Calculated properties

Q: What does PBEsol (partly with r2SCAN force constants) + T-matrix and Boltzmann transport give for a hydrogen atom occupying an oxygen lattice site in rutile tin(IV) oxide in #136 (charge +1, no free-carrier scattering, 1e20 defects/cm³) (remark: the same calculation in r2SCAN missed its lab check on dopants that give free carriers; rough, as a distortion around the defect is nearly unstable)?
A: The average inverse relaxation time for phonon-defect scattering at 1.5 THz (mass term only) is 0.012 ns⁻¹, the average inverse relaxation time for phonon-defect scattering at 2 THz (mass term only) is 0.036 ns⁻¹, the average inverse relaxation time for phonon-defect scattering at 3 THz (mass term only) is 0.21 ns⁻¹, the average inverse relaxation time for phonon-defect scattering at 4 THz (mass term only) is 0.86 ns⁻¹, the average inverse relaxation time for phonon-defect scattering at 6 THz (mass term only) is 4.1 ns⁻¹ and the average inverse relaxation time for phonon-defect scattering at 8 THz (mass term only) is 20 ns⁻¹.

Task: estimate the rev-vdW-DF2 result for a 4-atom Cu cluster on α-cristobalite SiO2(101) with 2.4 OSiMe3 and 2.4 OH per nm² (unreacted with the surface) (remark: the same calculation in r2SCAN+rVV10 missed its lab check; may include a change of the surface itself; an atom lies within the surface; the flat form isn't level).
Answer: energy of the heaped or upright form less the flat-lying form -0.33 eV

Task: estimate the LAK on r2SCAN geometries result for an O atom (bonded to 4 In; 3.18 Å from the defect) at an O vacancy (charge +2; the missing O was bonded to 3 In; nearest metals In at 2.1 Å, In at 2.2 Å, In at 2.6 Å, In at 2.7 Å and Zn at 3.6 Å) in amorphous In-Ga-Zn-O (In:Ga:Zn = 3:1:2) (remark: such values missed their lab check; a learned potential made the glass).
Answer: nuclear quadrupole coupling constant C_Q of ¹⁷O 1.67 MHz

Q: What does LDA give for polar orthorhombic (Pca21) Hf$_{0.5}$Zr$_{0.5}$O$_{2}$ with La on 6.25% of the cation sites and compensating vacancies on 1.56% of the O sites ((001) film at -1% biaxial strain, one quasi-random Hf15Zr15La2O63 cell, uniform polarization reversal through the tetragonal structure) (remark: the same calculation in r2SCAN+rVV10 missed its lab check; the tetragonal structure is distorted; real films switch at far lower fields)?
A: The intrinsic coercive field from max. dE/dP along the path, forward switching is 17.3 MV/cm and the intrinsic switching field from the maximum slope of the energy path, backward is 9.9 MV/cm.